{"formula": "MoMn2B4 (molybdenum manganese boride)", "sg": "Immm, orthorhombic", "xc": "revTPSS", "largest site-resolved magnetic moment [Bohr magnetons]": 1.70, "magnetisation μ0M [T]": 0.70, "spin polarization ratio at the Fermi energy (absolute value) [%]": 42, "min(E_non-FM) − EFM [meV per magnetic atom]": 22}
{"formula": "Mn5Ir3", "sg": "P-4m2", "xc": "r²SCAN", "largest site-resolved magnetic moment [Bohr magnetons]": 3.73, "magnetisation μ0M [T]": 0.35, "spin polarization ratio at the Fermi energy (absolute value) [%]": 19, "min(E_non-FM) − EFM [meV per magnetic atom]": -427}
{"formula": "Mn3Ru3Sn2 intermetallic", "sg": "P-6m2, hexagonal", "xc": "r²SCAN", "largest site-resolved magnetic moment [Bohr magnetons]": 3.66, "magnetisation μ0M [T]": 0.00, "spin polarization ratio at the Fermi energy (absolute value) [%]": 0.00, "min(E_non-FM) − EFM [meV per magnetic atom]": -75}
{"formula": "Nb8Se13Te3Ti2", "sg": "P3m1, trigonal", "xc": "r²SCAN", "remark": "the magnetic order is undecided", "largest site-resolved magnetic moment [Bohr magnetons]": 0.84, "magnetisation μ0M [T]": 0.00, "spin polarization ratio at the Fermi energy (absolute value) [%]": 0.00, "min(E_non-FM) − EFM [meV per magnetic atom]": -2}